Simulation summary

## monoclinic TlCdBr2F (space group P21/m)
r2SCAN+rVV10 results
electron mass (along b): 0.37 m_e
electron mass (along c): 0.41 m_e
electron mass (normal to the bc plane): 6.2 m_e

## γ-potassium carbonate
DFT-r2SCAN results
electron mass (at 18° from the normal to the ab plane): 0.56 m_e
electron mass (along b): 0.66 m_e
electron mass (at 18° from a): 0.68 m_e